r2SCAN meta-GGA gives Rb3NiH5 [P4/mbm, no. 127] an average partial charge on rubidium by Bader partitioning of 0.79 e, an average partial charge on nickel by Bader partitioning of 0.21 e and an average partial charge on hydrogen by Bader partitioning of -0.52 e.

r2SCAN meta-GGA predicts that BeP2N4 [R-3, no. 148] has an average partial charge on beryllium by Bader partitioning of 1.74 e, an average partial charge on phosphorus by Bader partitioning of 3.65 e and an average partial charge on nitrogen by Bader partitioning of -2.26 e.

r2SCAN meta-GGA gives Ca3Ni2Zn9 [Immm, no. 71] an average partial charge on calcium by Bader partitioning of 1.36 e, an average partial charge on nickel by Bader partitioning of -0.50 e and an average partial charge on zinc by Bader partitioning of -0.34 e.

r2SCAN+U+rVV10 predicts that Cs2WBr6 [Fm-3m, no. 225] has an average partial charge on cesium by Bader partitioning of 0.85 e, an average partial charge on tungsten by Bader partitioning of 1.85 e and an average partial charge on bromine by Bader partitioning of -0.59 e.

r2SCAN meta-GGA predicts that BaCa2MgCu [P4/mmm, no. 123] has an average partial charge on barium by Bader partitioning of 0.67 e, an average partial charge on calcium by Bader partitioning of 1.11 e, an average partial charge on magnesium by Bader partitioning of 0.64 e and an average partial charge on copper by Bader partitioning of -3.27 e.

r2SCAN meta-GGA predicts that Ni3IrB2 [C2/m, no. 12] has an average partial charge on nickel by Bader partitioning of 0.12 e, an average partial charge on iridium by Bader partitioning of -0.38 e and an average partial charge on boron by Bader partitioning of 0.01 e.

r2SCAN meta-GGA gives La2SnSi2 [Cmmm, no. 65] an average partial charge on lanthanum by Bader partitioning of 1.36 e, an average partial charge on tin by Bader partitioning of -0.87 e and an average partial charge on silicon by Bader partitioning of -0.92 e.

r2SCAN+rVV10 gives Fr2RbSbBr6 [Fm-3m, no. 225] an average partial charge on francium by Bader partitioning of 0.89 e, an average partial charge on rubidium by Bader partitioning of 0.81 e, an average partial charge on antimony by Bader partitioning of 1.47 e and an average partial charge on bromine by Bader partitioning of -0.68 e.

r2SCAN meta-GGA predicts that Y6GeAs2S3 [C2/m] has an average partial charge on yttrium by Bader partitioning of 1.79 e, an average partial charge on germanium by Bader partitioning of -2.10 e, an average partial charge on arsenic by Bader partitioning of -1.92 e and an average partial charge on sulfur by Bader partitioning of -1.59 e.

r2SCAN meta-GGA predicts that MgIn8Sn2 [C2/m, no. 12] has an average partial charge on magnesium by Bader partitioning of 1.50 e, an average partial charge on indium by Bader partitioning of -0.09 e and an average partial charge on tin by Bader partitioning of -0.40 e.

r2SCAN meta-GGA gives La2CuAl [Imm2] an average partial charge on lanthanum by Bader partitioning of 0.94 e, an average partial charge on copper by Bader partitioning of -1.51 e and an average partial charge on aluminum by Bader partitioning of -0.37 e.

r2SCAN meta-GGA gives KPt6AgB2 [P6/mmm, no. 191] an average partial charge on potassium by Bader partitioning of 0.70 e, an average partial charge on platinum by Bader partitioning of -0.32 e, an average partial charge on silver by Bader partitioning of 0.34 e and an average partial charge on boron by Bader partitioning of 0.45 e.

r2SCAN+U gives Rb6PuI8 [R-3, no. 148] an average partial charge on rubidium by Bader partitioning of 0.84 e, an average partial charge on plutonium by Bader partitioning of 1.41 e and an average partial charge on iodine by Bader partitioning of -0.80 e.

r2SCAN meta-GGA predicts that Mg16PtZn12 [Cm, no. 8] has an average partial charge on magnesium by Bader partitioning of 1.44 e, an average partial charge on platinum by Bader partitioning of -3.12 e and an average partial charge on zinc by Bader partitioning of -1.66 e.

r2SCAN meta-GGA gives BaLaMg6 [Amm2, no. 38] an average partial charge on barium by Bader partitioning of 0.87 e, an average partial charge on lanthanum by Bader partitioning of 0.83 e and an average partial charge on magnesium by Bader partitioning of -0.28 e.

r2SCAN+U+rVV10 predicts that WCl5 [C2/m] has an average partial charge on tungsten by Bader partitioning of 2.34 e and an average partial charge on chlorine by Bader partitioning of -0.47 e.

r2SCAN meta-GGA gives TaV5Cr6 [Cmmm, no. 65] an average partial charge on tantalum by Bader partitioning of 0.04 e, an average partial charge on vanadium by Bader partitioning of 0.48 e and an average partial charge on chromium by Bader partitioning of -0.41 e.

r2SCAN meta-GGA predicts that Zr2Ni9Al [P4/mmm, no. 123] has an average partial charge on zirconium by Bader partitioning of 1.57 e, an average partial charge on nickel by Bader partitioning of -0.57 e and an average partial charge on aluminum by Bader partitioning of 1.96 e.

r2SCAN meta-GGA gives NaBa2TcH6 [Fm-3m, no. 225] an average partial charge on sodium by Bader partitioning of 0.82 e, an average partial charge on barium by Bader partitioning of 1.35 e, an average partial charge on technetium by Bader partitioning of 0.23 e and an average partial charge on hydrogen by Bader partitioning of -0.62 e.

r2SCAN meta-GGA predicts that Zr4InSi [P4/mcc, no. 124] has an average partial charge on zirconium by Bader partitioning of 0.79 e, an average partial charge on indium by Bader partitioning of -1.34 e and an average partial charge on silicon by Bader partitioning of -1.81 e.

r2SCAN+rVV10 predicts that CsInAl2Br8 [R-3, no. 148] has an average partial charge on cesium by Bader partitioning of 0.87 e, an average partial charge on indium by Bader partitioning of 0.78 e, an average partial charge on aluminum by Bader partitioning of 2.36 e and an average partial charge on bromine by Bader partitioning of -0.80 e.

r2SCAN+rVV10 gives Fr2LiEuAt6 [Fm-3m, no. 225] an average partial charge on francium by Bader partitioning of 0.84 e, an average partial charge on lithium by Bader partitioning of 0.90 e, an average partial charge on europium by Bader partitioning of 1.58 e and an average partial charge on astatine by Bader partitioning of -0.69 e.

r2SCAN meta-GGA predicts that Sr3WO6 [R-3, no. 148] has an average partial charge on strontium by Bader partitioning of 1.61 e, an average partial charge on tungsten by Bader partitioning of 3.14 e and an average partial charge on oxygen by Bader partitioning of -1.33 e.

r2SCAN meta-GGA gives TiTaMo [Cmcm] an average partial charge on titanium by Bader partitioning of 0.86 e, an average partial charge on tantalum by Bader partitioning of 0.18 e and an average partial charge on molybdenum by Bader partitioning of -1.04 e.

r2SCAN meta-GGA gives La2(SeO3)3 [P-1] an average partial charge on lanthanum by Bader partitioning of 2.30 e, an average partial charge on selenium by Bader partitioning of 2.06 e and an average partial charge on oxygen by Bader partitioning of -1.20 e.

r2SCAN+rVV10 predicts that CuAl5Te8 [P-42m, no. 111] has an average partial charge on copper by Bader partitioning of 0.21 e, an average partial charge on aluminum by Bader partitioning of 1.96 e and an average partial charge on tellurium by Bader partitioning of -1.25 e.

r2SCAN+rVV10 gives Y4AlAt5 [C2/m, no. 12] an average partial charge on yttrium by Bader partitioning of 1.52 e, an average partial charge on aluminum by Bader partitioning of -2.32 e and an average partial charge on astatine by Bader partitioning of -0.75 e.

r2SCAN meta-GGA gives RhAsSe [P213, no. 198] an average partial charge on rhodium by Bader partitioning of 0.08 e, an average partial charge on arsenic by Bader partitioning of 0.21 e and an average partial charge on selenium by Bader partitioning of -0.30 e.

r2SCAN meta-GGA predicts that TiMo2Cr [F-43m, no. 216] has an average partial charge on titanium by Bader partitioning of 1.16 e, an average partial charge on molybdenum by Bader partitioning of -0.56 e and an average partial charge on chromium by Bader partitioning of -0.04 e.

r2SCAN meta-GGA gives Hf3Pd2AuAl3 [P-62m, no. 189] an average partial charge on hafnium by Bader partitioning of 1.65 e, an average partial charge on palladium by Bader partitioning of -2.82 e, an average partial charge on gold by Bader partitioning of -3.39 e and an average partial charge on aluminum by Bader partitioning of 1.36 e.

r2SCAN meta-GGA gives PbMgCdF6 [P-31c, no. 163] an average partial charge on lead by Bader partitioning of 1.65 e, an average partial charge on magnesium by Bader partitioning of 1.79 e, an average partial charge on cadmium by Bader partitioning of 1.49 e and an average partial charge on fluorine by Bader partitioning of -0.82 e.

r2SCAN+rVV10 gives YMgInTe3 [Cmcm] an average partial charge on yttrium by Bader partitioning of 1.85 e, an average partial charge on magnesium by Bader partitioning of 1.59 e, an average partial charge on indium by Bader partitioning of 0.59 e and an average partial charge on tellurium by Bader partitioning of -1.34 e.